Calculated properties

At the r2SCAN meta-GGA level, H diffusion along the Σ5(310)[001] STGB in fcc Al (remark: this method missed its lab check) shows a hydrogen interstitial migration energy in the [001] direction of 0.28 eV and a hydrogen interstitial migration energy in the [1$\bar{3}$0] direction of 0.33 eV.

According to r2SCAN meta-GGA, H diffusion along the coincidence interface of Mo(110) with Ru(0001) (matched at 15:16 surface cells, rotated by 24.7°, Ru strained by 3% and 0.9%) (remark: this method missed its lab check; an idealized interface) has a hydrogen interstitial migration energy in the [$\bar{1}$11] direction of 0.48 eV and a hydrogen interstitial migration energy in the [1$\bar{1}$2] direction of 0.48 eV.

At the DFT (PBEsol) level, H diffusion along the coincidence interface of Ir(111) with TiN(001) (matched at 16:11 surface cells, rotated by 4.3°, TiN strained by 3.6% and 0.3%) (remark: the same calculation in r2SCAN missed its lab check; an idealized interface) shows a hydrogen interstitial migration energy in the [$\bar{1}$01] direction of 0.30 eV and a hydrogen interstitial migration energy in the [1$\bar{2}$1] direction of 0.30 eV.

According to RPBE, H diffusion along the coincidence interface of Rh(111) with N-terminated WC-type TaN(0001) (matched at 16:13 surface cells, rotated by 13.9°, TaN strained by 1.5% and 1.5%) (remark: the same calculation in r2SCAN missed its lab check; an idealized interface) has a hydrogen interstitial migration energy in the [$\bar{1}$01] direction of 0.30 eV and a hydrogen interstitial migration energy in the [1$\bar{2}$1] direction of 0.30 eV.